Within DFT-LDA, the (210) surface of PtSbSe (P213) is found to have a work function of 4.9 eV.